Calculations on the reaction OH* + H2S → SH* + H2O (surface group's replacement) on β-phase Ga2O3(010) surface after hydroxylation, with areal densities of 5.8 nm⁻² for terminal OH and 5.8 nm⁻² for bridging OH (1.37 nm² cell) with HSE06-D3(BJ)//r2SCAN+rVV10 (remark: not checked against measurements; the barrier may be largely the molecule's release from another site) yield an activation barrier (from the adsorbed state) of 0.37 eV, a transition-state energy (relative to the separated reactants) of -0.22 eV, a reverse barrier (from the adsorbed products) of 0.51 eV and an overall barrier (largest rise from any state to a later one, desorption included) of 0.41 eV.
With HSE06-D3(BJ)//r2SCAN+rVV10 with a CCSD(T) cluster correction, we obtain for the reaction O-AlEt2* + H2O2 → O-AlEt(OOH)* + C2H6 (co-reactant's ligand exchange; following O-H* + AlEt3 → O-AlEt2* + C2H6; the grafted Al is bonded to one O and one OH of the surface) on α-cristobalite SiO2(101) with 4.9 single silanols per nm² (1.63 nm² cell) (remark: r2SCAN+rVV10 missed its lab check on barriers) an activation barrier (from the adsorbed state) of 0.98 eV, a transition-state energy (relative to the separated reactants) of 0.13 eV and a reverse barrier (from the adsorbed products) of 1.43 eV.
With r2SCAN+rVV10, we obtain for the reaction InMe3 → InMe2* + Me* (dissociative adsorption) on Co(0001) surface, no adsorbates or surface termination groups (0.84 nm² cell) (remark: this method missed its lab check on barriers; no saddle was found) an activation barrier (from the start of the path) of 0.00 eV.
Calculations on the reaction O-H* + Sn(NMe2)4 → O-Sn(NMe2)3* + HNMe2 (first ligand exchange) on Si(100)-(2×1) with each dimer carrying OH on one atom and H on the other, OH always on the same side of the row (1.18 nm² cell) with rev-vdW-DF2//r2SCAN+rVV10 (remark: r2SCAN+rVV10 missed its lab check on barriers; a lower path may exist) yield an activation barrier (from the adsorbed state) of 0.10 eV, a transition-state energy (relative to the separated reactants) of -1.10 eV, a reverse barrier (from the adsorbed products) of 0.61 eV and an overall barrier (largest rise from any state to a later one, desorption included) of 0.47 eV.
With r2SCAN+rVV10, we obtain for the etch step (*Ge)GeH2F → *GeH + GeHF(g) (GeHF leaving) on (111) surface of germanium with every outermost atom terminated by a single hydrogen atom (1.25 nm² cell) (remark: this method missed its lab check on barriers) an activation barrier of 1.62 eV and an overall barrier (largest rise from any state to a later one, desorption included) of 1.79 eV.
With r2SCAN+rVV10, we obtain for the reaction N-H* + ZnMe2 → N-ZnMe* + CH4 (first ligand exchange) on (0001) face of β-Si3N4 bearing 6.0 NH2 and 6.0 NH per 100 Å² (1.50 nm² cell) (remark: this method missed its lab check on barriers) an activation barrier (from the adsorbed state) of 1.27 eV, a transition-state energy (relative to the separated reactants) of 0.67 eV, a reverse barrier (from the adsorbed products) of 1.67 eV and an overall barrier (largest rise from any state to a later one, desorption included) of 1.27 eV.
Calculations on the reaction S-H* + SiH3(NiPr2) → S-SiH3* + HNiPr2 (first ligand exchange) on zinc-blende ZnS(110), with one H2S for each top Zn, a third of them split into SH and H (1.22 nm² cell) with HSE06-D3(BJ)//r2SCAN+rVV10 (remark: r2SCAN+rVV10 missed its lab check on barriers; a barrierless path may exist; a lower path may exist; the reference surface relaxed to a lower form) yield an activation barrier (from the adsorbed state) of 0.44 eV, a transition-state energy (relative to the separated reactants) of -0.10 eV and a reverse barrier (from the adsorbed products) of 0.74 eV.
Calculations on the reaction Al-O + H2 → Al-H + H-O of one molecule with one Al-O bond in vitreous LaAlO3 (at one 1.78 Å bond picked as typical, with the attacked Al bonded to 4 O, and the leaving O to 2 Al and 1 La at angles of 114° and 122° to the bond) with r2SCAN on r2SCAN+rVV10 geometries (remark: barely checked against measurements; a learned potential made the glass; other bonds change too; probably about 0.2 eV too low, to judge by coupled cluster on molecules; the search is unsure in glasses with a metal; includes the molecule's move from another atom, where it may react more easily) yield an activation barrier (from the molecule's lowest state beside the bond) of 2.01 eV.
Calculations on the etch step (*Si)2SiCl2 → the surface without it + SiCl2(g) (SiCl2 leaving; once the site has reacted with 1 HCl) on Si0.5Ge0.5(100)(2×1) with two Cl per dimer (one on each atom) (at the Si that starts bonded to Cl at 2.06, Cl at 2.07, Si at 2.36 and Si at 2.38 Å, whose 2.36 Å bond breaks, whose 2.38 Å bond breaks, 1.22 nm² cell) with HSE06-D3(BJ)//r2SCAN+rVV10 (remark: r2SCAN+rVV10 missed its lab check on barriers; a lower path may exist; includes the strain of a crowded layer; one random arrangement of the alloy; other bonds change too) yield an activation barrier of 2.41 eV, a reverse barrier (from the adsorbed products) of 0.10 eV and an overall barrier (largest rise from any state to a later one, desorption included) of 3.24 eV.
Calculations on the reaction O-H* + SiH3(NiPr2) → O-SiH3* + HNiPr2 (first ligand exchange) on hydroxylated anatase TiO2(001) (4.7 terminal OH nm⁻²) (1.28 nm² cell) with HSE06-D3(BJ)//r2SCAN+rVV10 (remark: r2SCAN+rVV10 missed its lab check on barriers; a barrierless path may exist; a higher saddle may lie on the way; the saddle covers only a later part of the step) yield an activation barrier (from the start of the path) of 0.04 eV, a transition-state energy (relative to the separated reactants) of -0.97 eV and an overall barrier (largest rise from any state to a later one, desorption included) of 0.55 eV.
With r2SCAN+rVV10, we obtain for the etch step (*F)(*O)3ZnF → the surface without it + ZnF2(g) (ZnF2 leaving; once the site has reacted with 2 HF) on bare wurtzite ZnO(10-10) (1.34 nm² cell) (remark: not checked against measurements; a higher saddle may lie on the way; it's only for a move to another site; the saddle may be that of another motion) an activation barrier of 2.39 eV, a reverse barrier (from the adsorbed products) of 0.64 eV and an overall barrier (largest rise from any state to a later one, desorption included) of 3.68 eV.
Calculations on the reaction Bi (second layer) + Si (top layer) → Bi (top layer) + Si (second layer) (direct exchange between the top two layers; the two bonded atoms swap places directly, with no adatom or vacancy to help) on clean Si(001)-2×1, strained by +1.5% in its plane (2.44 nm² cell) with rev-vdW-DF2//r2SCAN+rVV10 (remark: not checked against measurements; a bare dimer is flat rather than buckled in some state; on this stretched face a flat dimer may be lower) yield an activation barrier (from an intermediate) of 0.81 eV and a reverse barrier of 1.79 eV.
Calculations on the ligand transfer F* + Al(CH3)3 → CH3* + AlF(CH3)2, which hands CH3 to a top Al atom (originally bonded to 3 O and 3 F; already with 1 CH3 in place of as many F) on fluorinated α-Al2O3(0001) with 15.3 F/nm² (1.37 nm² cell) with RPBE//r2SCAN+rVV10 (remark: r2SCAN+rVV10 missed its lab check on barriers; a surface atom is also pulled from its site; other bonds change too) yield an activation barrier (from the adsorbed state) of 2.31 eV, a transition-state energy (relative to the separated reactants) of 2.57 eV and a reverse barrier (from the adsorbed products) of 1.95 eV.
With ωB97M-V//r2SCAN+rVV10, we obtain for the ligand transfer F* + TiCl4 → Cl* + TiFCl3, which hands Cl to a top Al atom (originally bonded to 5 F) on amorphous form of AlF3 (1.39 nm² cell) (remark: r2SCAN+rVV10 missed its lab check on barriers; a lower path may exist; one site of one small amorphous model; the barrier may be largely the molecule's release from another site) an activation barrier (from the adsorbed state) of 0.70 eV, a transition-state energy (relative to the separated reactants) of -0.10 eV, a reverse barrier (from the adsorbed products) of 0.88 eV and an overall barrier (largest rise from any state to a later one, desorption included) of 1.04 eV.
Calculations on the reaction O-H* + Si(OEt)4 → O-Si(OEt)3* + EtOH (first ligand exchange) on amorphous InGaZnO4 with 6.9 OH/nm² (1.16 nm² cell) with HSE06-D3(BJ)//r2SCAN+rVV10 (remark: r2SCAN+rVV10 missed its lab check on barriers; a more strongly bound state lies off this path; one patch of a glass that a learned potential made) yield an activation barrier (largest rise from a minimum to a saddle) of 0.77 eV.
Calculations on the reaction MeOH → OMe* + H* (dissociative adsorption) on W(110) with a 0.5 ML p(2×1) O overlayer in threefold hollow sites (1.13 nm² cell) with rev-vdW-DF2//r2SCAN+rVV10 (remark: r2SCAN+rVV10 missed its lab check on barriers) yield an activation barrier (from the adsorbed state) of 0.34 eV, a transition-state energy (relative to the separated reactants) of -0.47 eV and a reverse barrier of 0.18 eV.
Calculations on the reaction N-H* + AlMe3 → N-AlMe2* + CH4 (first ligand exchange) on GaN(10-10) slab whose top Ga atoms each carry one NH2 and whose top N atoms each carry one H (0.99 nm² cell) with r2SCAN+rVV10 (remark: this method missed its lab check on barriers) yield an activation barrier (from the adsorbed state) of 1.16 eV, a transition-state energy (relative to the separated reactants) of -0.45 eV and a reverse barrier (from the adsorbed products) of 1.86 eV.
With r2SCAN+rVV10, we obtain for the reaction SiH2Cl2(g) → SiH2Cl* + Cl* (dissociative adsorption; SiH2Cl goes to the Ge atom and Cl to the Ga atom) at the two atoms of one dimer (bare Ge and bare Ga) on Ge(001)-(2×1) with all other surface sites capped by H (2.56 nm² cell) (remark: this method missed its lab check on barriers) an activation barrier (from the adsorbed state) of 0.55 eV, a transition-state energy (relative to the separated reactants) of 0.04 eV, a reverse barrier of 1.23 eV and an overall barrier (largest rise from any state to a later one) of 0.55 eV.
With r2SCAN+rVV10, we obtain for the reaction NH2(g) + H* → NH3(g) (abstraction by a radical) at a surface C atom on (000-1) face of 4H-SiC terminated by hydrogen (0.98 nm² cell) (remark: this method missed its lab check on barriers) an activation barrier (from the adsorbed state) of 0.08 eV, a transition-state energy (relative to the separated reactants) of -0.08 eV, a reverse barrier (from the adsorbed products) of 0.54 eV and an overall barrier (largest rise from any state to a later one, desorption included) of 0.22 eV.
With r2SCAN+rVV10, we obtain for the etch step SF4(g) → 2 F (each on 1 Al) + SF2 (on 1 N), with the surface's Al-N formed, and Al-N parted (SF4 breaking its S-F bond) on clean (10-10) facet of AlN (0.93 nm² cell) (remark: not checked against measurements; crowded by its periodic images; no saddle was found) an activation barrier (from the start of the path) of 0.00 eV.
Calculations on the reaction GaCl3(g) → GaCl2* + Cl* (dissociative adsorption; GaCl2 goes to the Ga atom and Cl to the As atom) at two top atoms that face each other across a trough (bare Ga and bare As) on GaAs(110) clean surface (1.35 nm² cell) with r2SCAN+rVV10 (remark: this method missed its lab check on barriers; a higher saddle may lie on the way) yield an activation barrier (from the adsorbed state) of 2.46 eV, a transition-state energy (relative to the separated reactants) of 0.19 eV and a reverse barrier of 0.77 eV.
Calculations on the ligand transfer F* + Hacac → acac* + HF, which hands acac to a top Hf atom (originally bonded to 6 F) on HfF4(-111) (1.78 nm² cell) with RPBE//r2SCAN+rVV10 (remark: r2SCAN+rVV10 missed its lab check on barriers) yield an activation barrier (from the adsorbed state) of 0.71 eV, a transition-state energy (relative to the separated reactants) of 0.58 eV and a reverse barrier (from the adsorbed products) of 0.57 eV.
With PBE0-D3(BJ) on r2SCAN+rVV10 geometries, we obtain for the reaction B-O + CH3OH → B-OCH3 + H-O of one molecule with one B-O bond in B- and P-doped silica glass with B:P:Si = 3:2:14 (simulated as Si28B6P4O75) (at one 1.35 Å bond picked as typical, with the attacked B bonded to 3 O, and the leaving O to 1 B and 1 Si at an angle of 149° to the bond) (remark: barely checked against measurements; the glass is a bond-switching model; probably about 0.2 eV too low, to judge by coupled cluster on molecules; the attacked bond doesn't fully break) an activation barrier (from the molecule's lowest state beside the bond) of 1.28 eV.
With rev-vdW-DF2//r2SCAN+rVV10, we obtain for the ligand transfer F* + Zn(CH3)2 → CH3* + ZnF(CH3), which hands CH3 to a top Zr atom (originally bonded to 6 F) on β-ZrF4 (-111) surface (1.80 nm² cell) (remark: r2SCAN+rVV10 missed its lab check on barriers) an activation barrier (from the adsorbed state) of 0.84 eV, a transition-state energy (relative to the separated reactants) of 0.46 eV, a reverse barrier (from the adsorbed products) of 0.06 eV and an overall barrier (largest rise from any state to a later one, desorption included) of 1.71 eV.
With RPBE//r2SCAN+rVV10, we obtain for the reaction O-H* + Ru(EtCp)(dmpd) → O-Ru(EtCp)* + Hdmpd (first ligand exchange; dmpd = 2,4-dimethylpentadienyl) on m-HfO2(-111) surface with mixed hydroxylation, 2.3 bridging and 2.3 terminal OH per nm² (1.31 nm² cell) (remark: r2SCAN+rVV10 missed its lab check on barriers; the saddle may be that of another motion) an activation barrier (largest rise from a minimum to a saddle) of 1.53 eV, a transition-state energy (relative to the separated reactants) of 1.98 eV and a reverse barrier (largest rise from a minimum to a saddle) of 0.62 eV.
Calculations on the ligand transfer F* + SiFCl3 → Cl* + SiF2Cl2, which hands Cl to a top Li atom (originally bonded to 5 F) on LiF(100) (1.18 nm² cell) with rev-vdW-DF2//r2SCAN+rVV10 (remark: r2SCAN+rVV10 missed its lab check on barriers; a lower path may exist; the saddle may be that of another motion) yield an activation barrier (from the adsorbed state) of 0.85 eV, a transition-state energy (relative to the separated reactants) of 0.55 eV, a reverse barrier (from the adsorbed products) of 0.89 eV and an overall barrier (largest rise from any state to a later one, desorption included) of 0.85 eV.
Calculations on the reaction SiH4 → SiH3* + H* (dissociative adsorption) on Al(111) surface, no adsorbates or surface termination groups (1.10 nm² cell) with r2SCAN+rVV10 (remark: this method missed its lab check on barriers; a barrierless path may exist; a higher saddle may lie on the way) yield an activation barrier (from the adsorbed state) of 0.68 eV, a transition-state energy (relative to the separated reactants) of 0.50 eV, a reverse barrier of 0.32 eV and an overall barrier (largest rise from any state to a later one) of 0.68 eV.